DFT results

NbHfC2 [P4/mmm, No. 123], neutral carbon vacancy defect (next to 4 Hf and 2 Nb), calculated in a cell of 32 atoms
functional: DFT-PBEsol
density of states within about 0.4 eV of the Fermi level: 0.283 states/eV per atom

Co2TaNb5S12 [P321]
functional: DFT-PBEsol
density of states within about 0.4 eV of the Fermi level: 0.497 states/eV per atom
energy of mixing from CoTa3S6 and CoNb3S6 in the P6322 structure: 0.524 meV/atom

FeLaSi [P4/nmm, No. 129]
functional: DFT-PBEsol
remark: doubtful
density of states within about 0.4 eV of the Fermi level: 0.824 states/eV per atom

VMoS4 [P-6m2, No. 187]
functional: DFT (LDA)
density of states within about 0.4 eV of the Fermi level: 0.400 states/eV per atom
largest spin moment on one atom: 0.000 μB

MnCoP [Pnma]
functional: WC
density of states within about 0.4 eV of the Fermi level: 0.480 states/eV per atom
spin polarisation near the Fermi level: -22.23 %
largest spin moment on one atom: 2.719 μB

L12 Cu3Pt, lead on the platinum site, 25% Pb-doped
functional: DFT (LDA)
density of states within about 0.4 eV of the Fermi level: 0.252 states/eV per atom

wolfram (W) [Im-3m, No. 229], niobium on a lattice site, 6.25% Nb-doped
functional: DFT-PBEsol
density of states within about 0.4 eV of the Fermi level: 0.444 states/eV per atom

Ta2AsP [Imm2]
functional: PBEsol+SOC
remark: doubtful: the average over energy may be far from the value at the Fermi level itself, and can even change the other way
density of states within about 0.4 eV of the Fermi level: 0.203 states/eV per atom

CSi3 [P3m1], neutral Si vacancy (next to 3 C), 36-atom cell
functional: GFN1-xTB (tight binding)
density of states within about 0.4 eV of the Fermi level: 0.149 states/eV per atom

Sn3Ge5 [P-43m]
functional: optB88-vdW
density of states within about 0.4 eV of the Fermi level: 0.069 states/eV per atom

Hf5TaCN5 [P3m1, No. 156], neutral native carbon interstitial, calculated in a cell of 36 atoms
functional: DFT-r2SCAN
density of states within about 0.4 eV of the Fermi level: 0.245 states/eV per atom

TaSiC2 [P6_3mc, No. 186], neutral carbon vacancy defect (next to 1 Si and 3 Ta), calculated in a cell of 32 atoms
functional: DFT-r2SCAN
density of states within about 0.4 eV of the Fermi level: 0.307 states/eV per atom

Nb3CN2 [P-6m2], Mo substituting for Nb (next to 3 C and 3 N), 1 in 12
functional: PW91
density of states within about 0.4 eV of the Fermi level: 0.339 states/eV per atom

Ga4C [R-3m, No. 166], neutral gallium vacancy defect (4-fold site), calculated in a cell of 30 atoms
functional: DFT-PBE
density of states within about 0.4 eV of the Fermi level: 0.301 states/eV per atom

Hf2GeSiTe2 [P-4m2]
functional: DFT-PBEsol
density of states within about 0.4 eV of the Fermi level: 0.176 states/eV per atom

Co3Ta [R-3m, No. 166]
functional: DFT-r2SCAN
density of states within about 0.4 eV of the Fermi level: 0.867 states/eV per atom

AlCdBaSi2 [P3m1, No. 156], neutral silicon vacancy defect (next to 1 Al and 3 Cd), calculated in a cell of 30 atoms
functional: DFT-PBE
remark: doubtful
density of states within about 0.4 eV of the Fermi level: 0.406 states/eV per atom

MoSi2-type Hf2Cu [I4/mmm], under -0.8% of biaxial strain in the (001) plane
functional: DFT (LDA)
density of states within about 0.4 eV of the Fermi level: 0.596 states/eV per atom

Ge2SiC [Cm, No. 8], neutral carbon vacancy defect (site 1 of 2), calculated in a cell of 32 atoms
functional: GFN1-xTB (tight binding)
density of states within about 0.4 eV of the Fermi level: 0.261 states/eV per atom

TaNbGa6 [C2/m], neutral H interstitial, 24-atom cell
functional: DFT-PBE
density of states within about 0.4 eV of the Fermi level: 0.275 states/eV per atom

ordered CoAgSi0.5Ge1.5 [Pm, No. 6]
functional: r2SCAN+rVV10
density of states within about 0.4 eV of the Fermi level: 0.407 states/eV per atom

Ti3Hf2C2N3 [R3m], neutral C vacancy (next to 3 Hf and 3 Ti), 40-atom cell
functional: LAK
density of states within about 0.4 eV of the Fermi level: 0.327 states/eV per atom

ordered Hf0.75Zr0.25N [Pm-3m, No. 221], carbon on the nitrogen site (next to 6 Hf), 25% C-doped
functional: DFT-PBEsol
remark: doubtful
density of states within about 0.4 eV of the Fermi level: 0.274 states/eV per atom

CrHf4N5 [I4/m, No. 87]
functional: DFT-PBEsol
density of states within about 0.4 eV of the Fermi level: 0.385 states/eV per atom
spin polarisation near the Fermi level: 11.25 %
largest spin moment on one atom: 1.939 μB